α-cristobalite SiO2(101) with 4.9 single silanols per nm², band of the O-H stretch of OH bonded to Si (2 modes per cell) at the reacting site before the step O-H* + HfCp(NMe2)3 → O-Hf(C5H5)(NMe2)2* + HNMe2, 1.6 nm² cell by PBEsol (remark: not checked against measurements) → IR intensity per cell with the field normal to the surface 2.6 km/mol
H-passivated Si(100)-2×1 surface made up of H–Si–Si–H dimers, band of the antisymmetric Mo-Cl stretch of Cl bonded to Mo (the lower in wavenumber of 2 such; one mode per cell) at the reacting site after the step Si-H* + MoCl5 → Si-MoCl4* + HCl, in-plane cell area of 1.2 nm² by PBEsol (remark: not checked against measurements; the product may have lower forms) → IR intensity per cell with the field normal to the surface 0.0 km/mol
Si3N4 (amorphous, surface NH2: 4.3 nm⁻², surface NH: 4.3 nm⁻²), band of the symmetric N-H stretch of weakly hydrogen-bonded NH2 bonded to Si (one mode per cell), in-plane cell area of 1.2 nm² by PBEsol (remark: not checked against measurements; one small patch, and a learned potential made the glass) → IR intensity per cell with the field normal to the surface 7.2 km/mol
AlN(0001) with 0.75 ML OH and 0.25 ML H2O on the top-layer Al atoms, band of the torsion of OH2 bonded to Al (mixed with the Al-O stretch of OH bonded to Al; bend of OH bonded to Al; one mode per cell), in-plane cell area of 1.0 nm² by PBEsol (remark: not checked against measurements; the slab has an unscreened polarization field; rough, from few k-points) → IIR per cell (in-plane, x + y) 220 km/mol
hydroxylated m-HfO2(-111) surface (OH coverage: 2.3 nm⁻² terminal, 2.3 nm⁻² bridging), band of the Hf-Cl stretch of Cl bonded to Hf (mixed with the skeletal bend at Hf bonded to three Cl and three O; skeletal bend at Hf bonded to Cl and six O; one mode per cell) at the reacting site before the step O-HfCl3* + H2O → O-HfCl2(OH)* + HCl (earlier: HfCl4 binds at O-H and loses Cl as HCl), in-plane cell area of 1.3 nm² by rev-vdW-DF2 (remark: not checked against measurements; less sure, as it couples to atoms that were held) → IR intensity per cell with the field normal to the surface 15 km/mol
H-passivated Ge(100)-2×1 surface made up of H–Ge–Ge–H dimers, band of the antisymmetric Hf-Cl stretch of Cl bonded to Hf (2 modes per cell) at the reacting site after the step Ge-H* + HfCl4 → Ge-HfCl3* + HCl, in-plane cell area of 1.3 nm² by PBEsol (remark: not checked against measurements; the product may have lower forms; rough, from few k-points) → IIR per cell (in-plane, x + y) 160 km/mol